First-principles data

DD-r2SCAN predicts that interstitial Pt in diamond cubic Si (Fd-3m) (net spin 1 μB at charge +1 and 0 μB at charge 0) has a (0/+) defect level above the top of the valence band of 0.04 eV and a (0/+) defect level below the bottom of the conduction band of 1.11 eV.
r2SCAN gives an O atom (bonded to 3 Ga; 2.70 Å from the defect) at an O vacancy with one H 2.6 Å away (charge -1; as H on metal; the missing O was bonded to 3 Ga; the metals nearest to the vacant site are Ga at 1.4 Å, Ga at 1.6 Å, Ga at 2.2 Å, Ga at 3.4 Å and Zn at 3.4 Å) in a-Ga-Zn-O (cation ratio Ga:Zn = 2:1) (remark: such values missed their lab check; a learned potential made the glass; metals trap two of the electrons) a C_Q(¹⁷O) of 4.93 MHz and an EFG tensor asymmetry of 0.50.